Calculated properties

Q: What does r2SCAN+rVV10 give for Fm$\bar{3}$m Ir$_2$P(100)/I4/mmm HfH$_2$(101) (remark: the work of separation and contact potential missed their lab checks)?
A: The work of separation W$_{sep}$ is 4.62 J/m2.

Task: estimate the r2SCAN+rVV10 result for R32 Ni3Se2(10-11) on I41md NbAs(001) (remark: the work of separation and contact potential missed their lab checks).
Answer: work of separation W$_{sep}$ 1.05 J/m2 and Φ(Ni$_3$Se$_2$) − Φ(NbAs) 0.19 eV

Q: What does r2SCAN+rVV10 give for I41md NbP(001) on Pm-3m LaPd3(100) (remark: the work of separation and contact potential missed their lab checks)?
A: The work of separation W$_{sep}$ is 2.96 J/m2 and the Φ(NbP) − Φ(LaPd$_3$) is -0.23 eV.

Task: estimate the r2SCAN+rVV10 result for I4/mcm Ba$_3$SiO$_5$(112)/R$\bar{3}$ MgTiO$_3$(10$\bar{1}$4).
Answer: work of separation W$_{sep}$ 0.53 J/m2 and interface dipole Δ -1.34 eV

Task: estimate the r2SCAN+rVV10 result for P3$_1$21 BiPO$_4$(10$\bar{1}$0)/I4$_1$/amd YVO$_4$(100).
Answer: work of separation W$_{sep}$ 1.32 J/m2 and interface dipole Δ 0.69 eV

Q: What does r2SCAN+rVV10 give for Pmmn Cu$_3$Al(100)/F$\bar{4}$3m BN(111)B (remark: this method failed a lab check: work of separation)?
A: The work of separation W$_{sep}$ is 2.51 J/m2.

Task: estimate the r2SCAN+rVV10 result for I4$_1$md TaP(001)/P$\bar{4}$m2 CdZnTe$_2$(100) [zincblende (110)] (remark: this method failed a lab check: work of separation).
Answer: work of separation W$_{sep}$ 0.70 J/m2

Q: What does r2SCAN+rVV10 give for R-3m Sb2Te3(0001) on P-62m CaAgAs(10-10)?
A: The work of separation W$_{sep}$ is 0.76 J/m2 and the shortest distance across the interface is 3.11 Å.

Q: What does r2SCAN+rVV10 give for I41md NbP(001) on Pmc21 AlInN2(010) [wurtzite (10-10)] (remark: this method failed a lab check: work of separation)?
A: The work of separation W$_{sep}$ is 1.91 J/m2.

Q: What does r2SCAN+rVV10 give for AgMg(110)/LiAlO$_2$(100) (γ-LiAlO2 structure) (remark: this method failed a lab check: a work of adhesion's change between two substrates)?
A: The work of separation W$_{sep}$ is 0.74 J/m2, the effective work of adhesion min(W$_{sep}$, 2γ_metal) is 0.74 J/m2 and the contact angle (CA) is 109 °.

Q: What does r2SCAN+rVV10 give for R$\bar{3}$m TlBiTe$_2$(01$\bar{1}$2)/Fdd2 Sr$_3$P$_4$(100)?
A: The work of separation W$_{sep}$ is 0.97 J/m2 and the interface dipole Δ is 0.52 eV.

Task: estimate the r2SCAN+rVV10 result for I4$_1$md NbAs(001)/P$\bar{3}$m1 HfTe$_2$(0001) (remark: the work of separation and contact potential missed their lab checks).
Answer: work of separation W$_{sep}$ 0.39 J/m2, shortest distance across the interface 3.57 Å and Φ(NbAs) − Φ(HfTe$_2$) -0.39 eV

Task: estimate the r2SCAN+rVV10 result for I4$_1$md NbAs(001)/Ia$\bar{3}$ AgSbF$_6$(100) (remark: this method failed a lab check: work of separation).
Answer: work of separation W$_{sep}$ 2.18 J/m2

Q: What does r2SCAN+rVV10 give for Fm-3m TbAs(100) on P-43m Cu3NbSe4(100) (remark: this method failed a lab check: work of separation)?
A: The work of separation W$_{sep}$ is 0.85 J/m2.

Task: estimate the r2SCAN+rVV10 result for I$\bar{4}$2d MgGeAs$_2$(001)/F$\bar{4}$3m InP(100).
Answer: ideal work of separation 1.93 J/m2 and interface dipole Δ -0.18 eV

Q: What does r2SCAN+rVV10 give for P63/mcm Zr5Al3C(0001) on Fm-3m Na2Se(111) (remark: this method failed a lab check: work of separation)?
A: The work of separation W$_{sep}$ is 0.57 J/m2.

Task: estimate the r2SCAN+rVV10 result for I$\bar{4}$2d SiO$_2$(110)/I4/mmm Sr$_2$TiO$_4$(110).
Answer: work of separation W$_{sep}$ 1.11 J/m2 and interface dipole Δ 0.94 eV

Task: estimate the r2SCAN+rVV10 result for I4$_1$md NbP(001)/P$\bar{4}$m2 AlGaAs$_2$(100) [zincblende (110)] (remark: this method failed a lab check: work of separation).
Answer: work of separation W$_{sep}$ 1.24 J/m2

Task: estimate the r2SCAN+rVV10 result for Fd$\bar{3}$m MgSc$_2$S$_4$(100)/I4/mmm Ba$_2$HfS$_4$(001).
Answer: work of separation W$_{sep}$ 0.70 J/m2

Task: estimate the r2SCAN+rVV10 result for I$\bar{4}$2d SiO$_2$(100)/P4/nmm LaCuOSe(100).
Answer: work of separation W$_{sep}$ 0.74 J/m2 and interface dipole Δ 2.00 eV

Task: estimate the r2SCAN+rVV10 result for Cm ScAl3N4(010) [wurtzite (11-20)] on P3121 GeO2(10-10).
Answer: work of separation W$_{sep}$ 2.89 J/m2

Task: estimate the r2SCAN+rVV10 result for P3$_1$21 BiPO$_4$(10$\bar{1}$0)/I4/mmm Ca$_4$Sb$_2$O(001).
Answer: work of separation W$_{sep}$ 1.22 J/m2 and interface dipole Δ 1.22 eV

Task: estimate the r2SCAN+rVV10 result for P-43m Cu3TaTe4(110) on F-43m AlSb(110).
Answer: work of separation W$_{sep}$ 0.44 J/m2

Q: What does r2SCAN+rVV10 give for R$\bar{3}$m As(0001)/P3$_2$21 SiO$_2$(01$\bar{1}$1) (remark: this method failed a lab check: work of separation)?
A: The work of separation W$_{sep}$ is 0.23 J/m2.

Q: What does r2SCAN+rVV10 give for Fm$\bar{3}$m NbN(100)/Cc Ga$_2$S$_3$(010) (remark: this method failed a lab check: work of separation)?
A: The work of separation W$_{sep}$ is 0.77 J/m2.

Task: estimate the r2SCAN+rVV10 result for I4/mmm K$_2$HgO$_2$(001)/P$\bar{4}$3m Cu$_3$VSe$_4$(100).
Answer: work of separation W$_{sep}$ 0.57 J/m2 and interface dipole Δ -2.42 eV

Q: What does r2SCAN+rVV10 give for R$\bar{3}$m RbYS$_2$(10$\bar{1}$1)/Pn$\bar{3}$m SiC$_2$N$_4$(110)?
A: The work of separation W$_{sep}$ is 0.17 J/m2 and the shortest distance across the interface is 3.07 Å.

Q: What does r2SCAN+rVV10 give for Pt$_3$Sn(111)/LiTaO$_3$(11$\bar{2}$0) (lithium niobate structure) (remark: this method failed a lab check: a work of adhesion's change between two substrates)?
A: The work of separation W$_{sep}$ is 0.98 J/m2, the effective work of adhesion min(W$_{sep}$, 2γ_metal) is 0.98 J/m2 and the contact angle (CA) is 115 °.

Q: What does r2SCAN+rVV10 give for R3m NiS(11$\bar{2}$0)/P6$_3$/mmc Ta$_2$GaC(0001)?
A: The work of separation W$_{sep}$ is 4.02 J/m2 and the shortest distance across the interface is 2.42 Å.

Task: estimate the r2SCAN+rVV10 result for P$\bar{4}$3m Cu$_3$TaTe$_4$(110)/Fm$\bar{3}$m KBr(110).
Answer: work of separation W$_{sep}$ 0.42 J/m2

Q: What does r2SCAN+rVV10 give for P-43m Cu3TaSe4(110) on Fd-3m ZnGa2O4(110)?
A: The work of separation W$_{sep}$ is 1.05 J/m2 and the interface dipole Δ is 1.58 eV.

Task: estimate the r2SCAN+rVV10 result for Cmc2$_1$ Si$_2$N$_2$O(100)/Pnma Ca$_2$SiO$_4$(010).
Answer: work of separation W$_{sep}$ 2.96 J/m2 and interface dipole Δ 1.66 eV